DFT results

DFT (r2SCAN) run on tetragonal Ni₂Pt₂Co₃Fe₃ (P4mm) finished: calculated band gap = 0.00 eV
optB86b-vdW run on monoclinic Ni₂Pt₅Co₂Pd (P2/m) finished: magnetic moment = 0.69 μB per atom
PET-OMat-S (machine-learned potential) run on rhombohedral Ga₃Ni₄Mg (R3̄m) finished: volume = 12.7 Å³ per atom
DFT-PBEsol run on orthorhombic Al₄NiPtAgCu (Pmmm) finished: elastic Debye temperature = 366.6 K